| Compound | Case | Functional | Remark | Result |
|---|---|---|---|---|
| gaseous V(OH)2⁻ | triplet, anion of: dihydroxovanadium | B2GP-PLYP-D3(BJ)//ωB97X-D3(BJ) | a ground state's spin is unsure | electronic energy difference E(quintet) − E(triplet) 0.11 eV |
| the reaction Mo(CH2CHCH2)Cp(CO)2* + O* → Mo(cyclo[CCHCHCHCH])(CH2CHCH2)(CO)2* + OH* on Mo(321) | - | r2SCAN+rVV10//rev-vdW-DF2 | this method puts whole depositions too far uphill | surface reaction energy ΔE, each adsorbate in its own cell -0.28 eV |
| amorphous oxide with a metal composition of In:Ga:Zn = 1:1:4 | Zn atom (bonded to 4 O; 3.26 Å from the defect) at an O vacancy (charge +2; the missing O was bonded to 1 In, 1 Ga and 1 Zn; nearest metals Ga at 1.9 Å, In at 2.1 Å, Zn at 2.3 Å, Zn at 3.2 Å and Zn at 3.3 Å) | r2SCAN meta-GGA | such values missed their lab check; a learned potential made the glass; includes a lasting rearrangement of the glass; the sign means little, as η is near 1 | ⁶⁷Zn quadrupole coupling constant (C_Q) 10.9 MHz; asymmetry ηQ of the quadrupole coupling tensor 0.97 |
| amorphous oxide with a metal composition of In:Ga:Zn = 4:2:3 | O atom (bonded to 2 In and 1 Zn; 3.82 Å from the defect) at interstitial H (charge +1; as a hydroxyl; nearest metals Zn at 2.5 Å, In at 2.6 Å, Ga at 2.6 Å, In at 3.3 Å and Ga at 3.4 Å) | r2SCAN meta-GGA | not checked against measurements; a learned potential made the glass; includes a lasting rearrangement of the glass; without the cell's charged background, about 0.2 eV higher per unit of positive charge; with the core hole its sign may differ | initial-state oxygen 1s core-electron binding energy minus its mean value in the film without defects -0.47 eV; initial-state ΔBE(O 1s) vs. the same atom without the defect -0.29 eV |
| amorphous oxide with a metal composition of In:Ga:Zn = 3:1:1 | O atom (bonded to 2 In and 2 Zn; 3.15 Å from the defect) at interstitial H (charge -1; as H on metal; nearest metals Zn at 1.6 Å, Zn at 1.7 Å, In at 2.6 Å, In at 2.7 Å and In at 3.5 Å) | LAK on r2SCAN geometries | such values missed their lab check; a learned potential made the glass; usually not the lowest form at this charge; includes a lasting rearrangement of the glass; the sign means little, as η is near 1 | ¹⁷O quadrupole coupling C_Q (eQV_zz/h) 1.98 MHz |
| Ge(100)-(2×1), with one OH and one H on each dimer, and every OH on the same side of the row | band of the O-H stretch of OH bonded to Ge (one mode per cell) at the reacting site after the step O-H* + SiMe3(NMe2) → O-SiMe3* + HNMe2, 1.3 nm² cell | r2SCAN+rVV10 | the product may have lower forms | average bond length for the stretching mode 0.964 angstrom; longitudinal Cartesian force constant between the bonded atoms 49.2 eV/Å² |
| amorphous SiO2 with 4.1 OH per nm² | reaction Al(iBu)3 → AlC8H18* + C4H9* (Al(iBu)3 = triisobutylaluminium), 1.45 nm² cell | HSE06-D3(BJ)//r2SCAN+rVV10 | not checked against measurements; one patch of a glass that a learned potential made; the slab has a lower form | ΔE, separated reactants → adsorbed products, annealed surface -2.05 eV |
| free-standing ZrO2 slab (parent phase: polar orthorhombic Pca21, orientation: (100), cation layers: 2) | P ∥ c, 2 H2O(ads) per face, 26 Å² cell | r2SCAN on r2SCAN+rVV10 geometries | the same calculation in r2SCAN+rVV10 missed its lab check; rough, as the bare film leaves this phase | E_ads per H2O on the clean slab (negative if exothermic) -1.171 eV |